With r²SCAN+D3(BJ), we obtain for TiSnPtS6 (space group R3) (-2.4% biaxial strain in the (0001) plane) a cell length a of 5.977 Å, a lattice parameter c of 17.69 Å, a D$_{calc}$ of 5.043 g/cm3, a mean NN distance of 2.401 Å, a d$_{min}$(S–first shell) of 2.383 Å and a maximum first-shell bond length around sulfur of 2.556 Å.

Calculations on RhRuBa$_{2}$Ge$_{2}$ (space group P$\bar{4}$m2) with DFT (PBEsol) yield a cell length a of 4.291 Å, a lattice parameter c of 8.305 Å, a D$_{calc}$ of 6.774 g/cm3 and a mean NN distance of 2.749 Å.